HSE06 hybrid DFT predicts that a neutral bismuth vacancy (V_Bi) in hexagonal BaAgBi in P-6m2, no. 187 (24-atom cell, from the pure elements) (remark: doubtful: it includes the strain energy of another functional's geometry) has a defect formation energy of 2.8 eV. r2SCAN meta-GGA gives carbon on the oxygen site (C_O) (6-fold site) in T′-La2CuO4 in I4/mmm, no. 139 (1 in 20) an electronic density of states near the Fermi level (within about 0.4 eV) of 0.207 states/eV per atom. PET-OMat-S (machine-learned potential) predicts that hexagonal Ca2Mg3Ag in P63/mmc, no. 194 has a frequency of the lowest Γ-point optical mode (negative values denote imaginary frequencies) of 52.02 cm-1. DFT-LDA predicts that the (11-20) surface of Ba2YS3 in P-3m1 (12.5 Å film) (remark: doubtful: it includes the strain energy of another functional's geometry) has an E_surf of 0.9 J m-2. BEEF-vdW gives Nb2MoAl in Ama2 an electronic density of states near the Fermi level (within about 0.4 eV) of 1.133 states/eV per atom. HSE06 hybrid DFT gives monoclinic Be2La2O5 in C2/c, no. 15 a calculated widest band gap in the vicinity of the Fermi level of 5.750 eV and a calculated energy gap between occupied and unoccupied states of 5.750 eV. HSE06 hybrid DFT predicts that β′-MoO3 in P21/c (remark: doubtful) has an E_f of -1.9 eV atom⁻¹. In the lab, MoO3 (orthorhombic MoO3 type, Pnma) shows a formation enthalpy of -180.3 kcal/mol (298 K). DFT (PBEsol) predicts that rhombohedral La3Au3As2PH3 in R3, no. 146 has a K_0 of 91 GPa. r2SCAN+rVV10 gives tetragonal Fe2CoGa in P4/mmm, no. 123 an electronic density of states near the Fermi level (within about 0.4 eV) of 0.518 states/eV per atom, an electron spin polarization in an energy window around E_F of -32.24 % and a maximum atom-resolved spin moment of 2.765 μ_B. rev-vdW-DF2 predicts that monoclinic ordered Al0.125In0.875Se in Cm, no. 8 has a calculated energy gap of 0.4 eV. r2SCAN+rVV10 gives tetragonal ordered CoGe0.2Si0.8 in P4/m, no. 83 a V/N of 11 Å³ per atom. DFT-LDA gives monoclinic PbCdSn2Se3S in Cm, no. 8 an E_f of -0.5 eV atom⁻¹.